DFT results

Formula	Space group	Case	Functional	Frequency below which heat is carried in 100 nm grains (50%) [cm-1]	Frequency below which heat is carried in 100 nm grains (90%) [cm-1]
B8 baria	-	for T = 300 K	r²SCAN	81	256
Tl3Sc3PaS8	R-3m, No. 166	for T = 300 K	r2SCAN+rVV10	70	249
Ba2SiO2S2	P2_1/m, No. 11	for T = 300 K	r²SCAN	48	175
Cu2ZnIn2S5	Cm, No. 8	for T = 300 K	r²SCAN	48	101
CaCuO2	Cmcm	at 600 K	r²SCAN	108	307
Bi2OS2	Cmc2_1, No. 36	for T = 300 K	r²SCAN	38	179
CrTiVSe4	Cm	at 300 K	r²SCAN	73	145
Sr2AlO3F	P4/nmm	at 600 K	r²SCAN	110	492
Ni2CrTi3(PO4)6	R3, No. 146	for T = 600 K	r2SCAN+U	74	227
ZnMoN2	P63/mmc	at 300 K	r²SCAN	182	304
Gd3AlO6	Cmc21	at 600 K	r²SCAN	60	328
suredaite (PbSnS3)	-	for T = 300 K	r2SCAN+rVV10	48	144
GeSi2Se6	C2/c, No. 15	for T = 300 K	r2SCAN+rVV10	39	128
BaSr2Mn2Si4O14	C2, No. 5	for T = 600 K	r2SCAN+U	63	338
CaLa2Se4	I-42d, No. 122	for T = 300 K	r2SCAN+rVV10	51	137
La2MgGeO6	R-3	at 300 K	r²SCAN	97	492
RbK2Zn2F7	I4/mmm, No. 139	for T = 300 K	r²SCAN	69	243
K3Ca2UO6	C2/m, No. 12	for T = 300 K	r2SCAN+U	75	375
ZnAlAsSe	R3m, No. 160	for T = 600 K	r²SCAN	71	145
RbEu2F8	C2/m	at 300 K	r²SCAN	58	194
SrAl2GeO6	C2/c, No. 15	for T = 600 K	r²SCAN	105	507
double perovskite Sr2CaIrO6	-	for T = 300 K	r²SCAN	61	143
InV(PO4)2	C2/m, No. 12	for T = 300 K	r2SCAN+U	108	264
K2Na4Be2O5	P4_2/mnm, No. 136	for T = 300 K	r²SCAN	69	199